First-principles data

Compound & Symmetry & Functional & Remark & CaN$_6$–MgN$_6$ mixing energy (Fddd endmembers as reference) [meV atom⁻¹] \\
\hline
CaMgN12 & F222 & PET-OMAD-S (machine-learned potential) & doubtful: the cell and its end members may not have kept one structure & 16.43 \\